Computed values

Compound	Space group	Case	Functional	WF [eV]	experiment
Mo2C (dimolybdenum carbide)	R-3m	(11-20) surface, 5.9-Å-thick slab	r2SCAN	3.98	Mo2C (phase not stated): work function 4.74 eV
AlNbC2 (10-10) surface	R-3m	9.0-Å-thick slab	HISS	4.63	-
MnFe3PtNi3	P4mm	(110) surface, 3.7 Å film	PBEsol	4.81	-
CaScAu4 (1 0 1) surface	P4/mmm	13.3-Å-thick slab	r²SCAN+rVV10+SOC	4.36	-